DFT results

We ran GGA-PBE on the (100) surface of In3Ga2As5 [I-4m2] (6.4 Å film) and found that its mean distance to the nearest neighbour is 2.583 Å, its distance between the film's outermost nuclei is 4.886 Å and its shortest distance between two atoms is 2.494 Å. We ran GGA-PBEsol on the (112̄0) surface plane of ordered SnS₀.₅Se₀.₅ [R3̄m] (slab thickness = 6.2 Å) and found that its mean distance to the nearest neighbour is 2.790 Å, its distance between the film's outermost nuclei is 3.952 Å and its shortest distance between two atoms is 2.712 Å. When a (001) slab of Au₂Al (thickness ~9 Å, Ga replacing the outermost Au atoms) is calculated with GGA-PBEsol, the mean distance to the nearest neighbour is 2.736 Å, the height between the outermost atoms is 7.690 Å and the distance from a replaced site to the nearest atom of the rest of the film is 2.925 Å. We ran PBE+D3(BJ) on a freestanding sheet of TiSn₂Se₆ [C2/m] (2L) and found that its mean distance to the nearest neighbour is 2.631 Å, its height between the outermost atoms is 9.380 Å and its mean spacing of the layers is 6.002 Å. When the (110) surface of Ta [Im-3m] (9.3 Å film) is calculated with GGA-PBEsol, the mean distance to the nearest neighbour is 2.763 Å, the distance between the film's outermost nuclei is 6.764 Å and the shortest distance between two atoms is 2.763 Å. We ran GGA-PBEsol on a (010) film of TaTiSi2 (about 10 Å thick (on the ordered crystal's own axes), with Nb for the outermost Ta) and found that its mean distance to the nearest neighbour is 2.460 Å, its height between the outermost atoms is 9.072 Å and its distance from a replaced site to the nearest atom of the rest of the film is 2.449 Å. When the (010) surface plane of CoNiCu [Imm2] (slab thickness = 7.2 Å) is calculated with GGA-PBE, the mean distance to the nearest neighbour is 2.445 Å, the distance between the film's outermost nuclei is 5.424 Å and the shortest distance between two atoms is 2.409 Å. When the (100) surface plane of ordered Mg₀.₆Zn₀.₄O [C2/m] (slab thickness = 4.3 Å) is calculated with r²SCAN, the mean distance to the nearest neighbour is 1.880 Å, the distance between the film's outermost nuclei is 2.913 Å and the shortest distance between two atoms is 1.851 Å. We ran PBE+D3(BJ) on a freestanding sheet of Sb₂SSeTe [R3m] (1-layer-thick film) and found that its mean distance to the nearest neighbour is 2.854 Å, its height between the outermost atoms is 6.876 Å and its lattice constant a is 4.039 Å. When the (110) surface plane of YAl₂N₃ [Cmc2₁] (slab thickness = 15.0 Å) is calculated with GGA-PBEsol, the mean distance to the nearest neighbour is 1.932 Å, the distance between the film's outermost nuclei is 13.54 Å and the shortest distance between two atoms is 1.819 Å. When the (100) surface plane of loellingite FeAs₂ (slab thickness = 5.2 Å) is calculated with r²SCAN, the mean distance to the nearest neighbour is 2.348 Å, the distance between the film's outermost nuclei is 3.068 Å and the shortest distance between two atoms is 2.348 Å. When a sheet of CrCl3 [P3212] (1 layer) is calculated with rev-vdW-DF2, the mean distance to the nearest neighbour is 2.342 Å, the height between the outermost atoms is 2.669 Å and the lattice constant a is 5.952 Å. When a freestanding sheet of W₂MoS₆ [Cm] (1-layer-thick film) is calculated with PBE+D3(BJ), the mean distance to the nearest neighbour is 2.406 Å, the height between the outermost atoms is 3.149 Å, the lattice constant a is 3.158 Å and the lattice constant b is 16.41 Å. We ran r²SCAN on the (010) surface plane of ordered Ta₀.₅Nb₀.₅P [Pc] (slab thickness = 18.7 Å) and found that its mean distance to the nearest neighbour is 2.501 Å, its distance between the film's outermost nuclei is 17.81 Å and its shortest distance between two atoms is 2.381 Å. When the (010) surface plane of Sn₂Ge₂C [Cm] (slab thickness = 3.9 Å) is calculated with GGA-PBE, the mean distance to the nearest neighbour is 2.249 Å, the distance between the film's outermost nuclei is 4.158 Å and the shortest distance between two atoms is 1.918 Å. When the (001) surface plane of B20 NiSi (slab thickness = 8.9 Å) is calculated with GGA-PBEsol, the mean distance to the nearest neighbour is 2.310 Å, the distance between the film's outermost nuclei is 7.634 Å and the shortest distance between two atoms is 2.257 Å. We ran r²SCAN on the (010) surface of HfTiN2 [Pmmn] (4.4 Å film) and found that its mean distance to the nearest neighbour is 2.128 Å, its distance between the film's outermost nuclei is 2.421 Å and its shortest distance between two atoms is 2.107 Å. When the (110) surface plane of ordered In₀.₅Al₀.₅N [I4̄2d] (slab thickness = 6.6 Å) is calculated with DFT-LDA, the mean distance to the nearest neighbour is 1.886 Å, the distance between the film's outermost nuclei is 5.248 Å and the shortest distance between two atoms is 1.787 Å. When the (001) surface plane of CoWP [Pnma] (slab thickness = 6.7 Å) is calculated with GGA-PBE, the mean distance to the nearest neighbour is 2.259 Å, the distance between the film's outermost nuclei is 5.552 Å and the shortest distance between two atoms is 2.160 Å. We ran GGA-PBEsol on the (100) surface plane of Cu₃In₂AlO₆ [C2/m] (slab thickness = 10.1 Å) and found that its mean distance to the nearest neighbour is 1.882 Å, its distance between the film's outermost nuclei is 8.540 Å and its shortest distance between two atoms is 1.791 Å. We ran DFT-LDA on the (100) surface plane of SrLaCuO₄ [I4mm] (slab thickness = 7.6 Å) and found that its mean distance to the nearest neighbour is 2.055 Å, its distance between the film's outermost nuclei is 6.254 Å and its shortest distance between two atoms is 1.844 Å. When the (112̄0) surface plane of CoAuAl₃ [P3m1] (slab thickness = 8.2 Å) is calculated with DFT-LDA, the mean distance to the nearest neighbour is 2.413 Å, the distance between the film's outermost nuclei is 6.290 Å and the shortest distance between two atoms is 2.314 Å. When the (010) surface plane of CdZn₂SSe₂ [Cm] (slab thickness = 8.1 Å) is calculated with GGA-PBE, the mean distance to the nearest neighbour is 2.394 Å, the distance between the film's outermost nuclei is 6.691 Å and the shortest distance between two atoms is 2.284 Å. When the (101̄0) surface plane of wurtzite AlP [P6₃mc] (slab thickness = 10.1 Å) is calculated with GGA-PBE, the mean distance to the nearest neighbour is 2.337 Å, the distance between the film's outermost nuclei is 8.271 Å and the shortest distance between two atoms is 2.266 Å. We ran GGA-PBEsol on the (001) surface of stishovite (SiO2) [P42/mnm] (5.4 Å film) and found that its mean distance to the nearest neighbour is 1.683 Å and its shortest distance between two atoms is 1.682 Å. When the (001) surface plane of Ru₂Rh [C2/c] (slab thickness = 10.6 Å) is calculated with DFT-LDA, the mean distance to the nearest neighbour is 2.573 Å, the distance between the film's outermost nuclei is 8.459 Å and the shortest distance between two atoms is 2.545 Å. We ran GGA-PBEsol on the (010) surface plane of PtPdSe₄ [P2₁/c] (slab thickness = 5.8 Å) and found that its mean distance to the nearest neighbour is 2.387 Å, its distance between the film's outermost nuclei is 4.405 Å and its shortest distance between two atoms is 2.345 Å. When the (100) surface plane of ordered Ga₀.₂Al₀.₈Sb [Imm2] (slab thickness = 8.7 Å) is calculated with GGA-PBEsol, the mean distance to the nearest neighbour is 2.654 Å, the distance between the film's outermost nuclei is 7.144 Å and the shortest distance between two atoms is 2.629 Å. When a (110) slab of SnPbS₂ (approximately 12 Å thick, {100} in cubic notation, with cadmium replacing the outermost lead) is calculated with rev-vdW-DF2, the mean distance to the nearest neighbour is 2.655 Å, the height between the outermost atoms is 9.029 Å and the distance from a replaced site to the nearest atom of the rest of the film is 2.567 Å. We ran GGA-PBE on the (010) surface of WVO4 [Cmmm] (10.3 Å film) and found that its mean distance to the nearest neighbour is 1.946 Å, its distance between the film's outermost nuclei is 9.631 Å and its shortest distance between two atoms is 1.882 Å. When the (11-20) surface of CdZnO2 [P3m1] (8.4 Å film) is calculated with r²SCAN, the mean distance to the nearest neighbour is 1.987 Å, the distance between the film's outermost nuclei is 7.171 Å and the shortest distance between two atoms is 1.869 Å. When the (010) surface plane of HfMoO₅ [Cm] (slab thickness = 5.7 Å) is calculated with r²SCAN, the mean distance to the nearest neighbour is 1.825 Å, the distance between the film's outermost nuclei is 6.127 Å and the shortest distance between two atoms is 1.680 Å.